Calculated properties

formula; space group; functional; average distance from the Bi site to its 6 nearest neighbors [Å]
monoclinic BiVO4; C2/m; DFT-HSE06; 2.394
monoclinic Cs2Na3LiBiAs; Pm; DFT-HSE06; 3.155